DFT results

crystal	case	theory	remark	binding energy Eb of the titanium 2p3/2 level with respect to the Fermi energy after calibration to one experimental line [eV]
pristine TiN (100) facet	surface Ti atom (bonded to 5 N, and to I of the adsorbate; 0.1 Å below the adsorbate-free surface's top heavy atom) beside intact adsorbed EtI, at a coverage of 0.86/nm²	PBEsol ΔSCF on r2SCAN+rVV10 geometries	its lab check passed, but had no case like this; its calibration, in a metal, may not carry over	454.82
bare TiSi2 (001) substrate (C54 phase)	Ti atom (in Cl3Ti; bonded to 3 Cl, and to 2 Si and 2 Ti of the surface) of reacted TiCl4 (split into Cl3Ti (on Si and Ti) and Cl (on Ti)), at a coverage of 0.64/nm²	RPBE ΔSCF on r2SCAN+rVV10 geometries	its lab check passed, but had no case like this; the thin slab distorts; the surface is metastable, as it has a lower form; its calibration, in a metal, may not carry over; other products may be lower; less sure for a transition metal in a compound	454.39